At the r2SCAN with the coupling to phonons level, Ge3Nd2Zn6 [P-62m] shows a linear specific heat coefficient at the r2SCAN level of 4.27 mJ/(mol K²).
According to r2SCAN with the coupling to phonons, PaRu2Y2 [Immm] has a linear specific heat coefficient at the r2SCAN level of 23.12 mJ/(mol K²).